- F at the Σ5 (210)[001] symmetric tilt grain boundary in bcc Mo, one solute atom per 0.89 nm²: r2SCAN (remark: only its sign was checked against measurements) ΔW_sep per solute atom (Rice-Wang), as-cleaved solute site, negative for embrittlement -2.45 eV, W_sep(segregated) − W_sep(clean), as-cleaved solute position -0.44 J m⁻²